First-principles data

DFT (r2SCAN) predicts that Mg2AgAl in #63 has an orbital-resolved DOS at EF for Ag 4d (eV⁻¹ per Ag atom) of 0.036 and an orbital-resolved DOS at EF for Al 3p (eV⁻¹ per Al atom) of 0.38.
DFT (r2SCAN) gives ordered Mg0.5Zn0.5 in #63 an orbital-resolved DOS at EF for Zn 3d (eV⁻¹ per Zn atom) of 0.004.
DFT (r2SCAN) gives Ti3MoIr in Cmcm an orbital-resolved DOS at EF for Ti 3d (eV⁻¹ per Ti atom) of 0.34, an orbital-resolved DOS at EF for Mo 4d (eV⁻¹ per Mo atom) of 0.22 and an orbital-resolved DOS at EF for Ir 5d (eV⁻¹ per Ir atom) of 0.094.
DFT (r2SCAN) gives NiPdAl2 in #123 an orbital-resolved DOS at EF for Ni 3d (eV⁻¹ per Ni atom) of 0.44, an orbital-resolved DOS at EF for Pd 4d (eV⁻¹ per Pd atom) of 0.21 and an orbital-resolved DOS at EF for Al 3p (eV⁻¹ per Al atom) of 0.26.
DFT (r2SCAN) gives La2MgAg3 in #164 an orbital-resolved DOS at EF for La 5d (eV⁻¹ per La atom) of 1.35, an orbital-resolved DOS at EF for La 4f (eV⁻¹ per La atom) of 0.12 and an orbital-resolved DOS at EF for Ag 4d (eV⁻¹ per Ag atom) of 0.062.
r2SCAN+rVV10 gives MgZr4Te8 in C2/m an orbital-resolved DOS at EF for Zr 4d (eV⁻¹ per Zr atom) of 0.97, an orbital-resolved DOS at EF for Te 5s (eV⁻¹ per Te atom) of 0.008 and an orbital-resolved DOS at EF for Te 5p (eV⁻¹ per Te atom) of 0.12.
r2SCAN+U gives quadruple perovskite CeCu3Fe4O12 in Im-3 an orbital-resolved DOS at EF for Ce 5d (eV⁻¹ per Ce atom) of 0.038, an orbital-resolved DOS at EF for Ce 4f (eV⁻¹ per Ce atom) of 0.57, an orbital-resolved DOS at EF for Cu 3d (eV⁻¹ per Cu atom) of 0.61, an orbital-resolved DOS at EF for Fe 3d (eV⁻¹ per Fe atom) of 0.12 and an orbital-resolved DOS at EF for O 2p (eV⁻¹ per O atom) of 0.24.
DFT (r2SCAN) predicts that Ba4Zn3Ga5 in #187 has an orbital-resolved DOS at EF for Ba 5d (eV⁻¹ per Ba atom) of 0.49, an orbital-resolved DOS at EF for Zn 3d (eV⁻¹ per Zn atom) of 0.013, an orbital-resolved DOS at EF for Ga 4s (eV⁻¹ per Ga atom) of 0.019 and an orbital-resolved DOS at EF for Ga 4p (eV⁻¹ per Ga atom) of 0.71.
DFT (r2SCAN) predicts that Y2Pt6B in P-3m1 has an orbital-resolved DOS at EF for Y 4d (eV⁻¹ per Y atom) of 0.14, an orbital-resolved DOS at EF for Pt 5d (eV⁻¹ per Pt atom) of 0.099 and an orbital-resolved DOS at EF for B 2p (eV⁻¹ per B atom) of 0.14.
DFT (r2SCAN) predicts that ScRu2Sn2 in Pmmn has an orbital-resolved DOS at EF for Sc 3d (eV⁻¹ per Sc atom) of 0.46, an orbital-resolved DOS at EF for Ru 4d (eV⁻¹ per Ru atom) of 0.62, an orbital-resolved DOS at EF for Sn 5s (eV⁻¹ per Sn atom) of 0.053 and an orbital-resolved DOS at EF for Sn 5p (eV⁻¹ per Sn atom) of 0.39.
DFT (r2SCAN) predicts that MnPd5Cu2 in #139 has an orbital-resolved DOS at EF for Mn 3d (eV⁻¹ per Mn atom) of 0.11, an orbital-resolved DOS at EF for Pd 4d (eV⁻¹ per Pd atom) of 0.68 and an orbital-resolved DOS at EF for Cu 3d (eV⁻¹ per Cu atom) of 0.13.
DFT (r2SCAN) gives YCoGa6 in P4/mmm an orbital-resolved DOS at EF for Y 4d (eV⁻¹ per Y atom) of 0.40, an orbital-resolved DOS at EF for Co 3d (eV⁻¹ per Co atom) of 0.62, an orbital-resolved DOS at EF for Ga 4s (eV⁻¹ per Ga atom) of 0.027 and an orbital-resolved DOS at EF for Ga 4p (eV⁻¹ per Ga atom) of 0.22.
DFT (r2SCAN) gives La3IrSn in #62 an orbital-resolved DOS at EF for La 5d (eV⁻¹ per La atom) of 0.75, an orbital-resolved DOS at EF for La 4f (eV⁻¹ per La atom) of 0.070, an orbital-resolved DOS at EF for Ir 5d (eV⁻¹ per Ir atom) of 0.12, an orbital-resolved DOS at EF for Sn 5s (eV⁻¹ per Sn atom) of 0.018 and an orbital-resolved DOS at EF for Sn 5p (eV⁻¹ per Sn atom) of 0.34.
r2SCAN+rVV10 gives TlGaGeTe3 in Cmcm an orbital-resolved DOS at EF for Tl 6s (eV⁻¹ per Tl atom) of 0.00, an orbital-resolved DOS at EF for Tl 6p (eV⁻¹ per Tl atom) of 0.001, an orbital-resolved DOS at EF for Ga 4s (eV⁻¹ per Ga atom) of 0.007, an orbital-resolved DOS at EF for Ga 4p (eV⁻¹ per Ga atom) of 0.004, an orbital-resolved DOS at EF for Ge 4s (eV⁻¹ per Ge atom) of 0.014 and an orbital-resolved DOS at EF for Ge 4p (eV⁻¹ per Ge atom) of 0.010.
DFT (r2SCAN) predicts that Ti3PdN in Cmcm has an orbital-resolved DOS at EF for Ti 3d (eV⁻¹ per Ti atom) of 0.92, an orbital-resolved DOS at EF for Pd 4d (eV⁻¹ per Pd atom) of 0.30 and an orbital-resolved DOS at EF for N 2p (eV⁻¹ per N atom) of 0.058.
DFT (r2SCAN) gives IrPt5Zn6 in #10 an orbital-resolved DOS at EF for Ir 5d (eV⁻¹ per Ir atom) of 0.50, an orbital-resolved DOS at EF for Pt 5d (eV⁻¹ per Pt atom) of 0.20 and an orbital-resolved DOS at EF for Zn 3d (eV⁻¹ per Zn atom) of 0.011.